Simulation summary

[HSE] HgZn2SSe2 (Imm2), (010) face, 8.1 Å slab: calculated Eg = 1.91 eV
[LDA] CaFeNiSi2 (I-4m2), (100) surface, 11.6 Å film: calculated Eg = 0.00 eV
[r2SCAN+rVV10] PdCoIn4 (P4/mmm): calculated Eg = 0.00 eV
[r²SCAN] calcium rhodium indium germanide Ca3RhIn3Ge2, (10-10)-oriented film, ca. 13 Å thick, in the ordered crystal's own setting: calculated Eg = 0.00 eV
[HSE] intermetallic Zr2Ga (P63/mmc): calculated Eg = 0.00 eV; vs experiment: Zr2Ga (C16, I4/mcm): band gap 0 eV (a metal, no gap)
[HISS] vanadium molybdenum boride VMo3B4 (Pm): calculated Eg = 0.00 eV
[HSE] intermetallic Au5Cu, (010)-oriented film, ~8 Å thick ({11-20} of the parent hexagonal lattice), outermost Au replaced by Pd: calculated Eg = 0.00 eV
[GW (G0W0@r2SCAN)] yttrium copper tungsten oxide YCuW2O8 (P-1): calculated Eg = 2.26 eV
[HSE] intermetallic ZrTi4Ir (C2/m), (100) face, 4.0 Å slab: calculated Eg = 0.00 eV
[HISS] intermetallic Co2Pt4Ni3 (C2/m), (100) face, 12.2 Å slab: calculated Eg = 0.00 eV
[SCAN] Hf2Ti3MoSi4 (Pm): calculated Eg = 0.00 eV
[HSE06+D3] In2Ga2Se3Te (Pm), 2D form, 1-layer: calculated Eg = 2.23 eV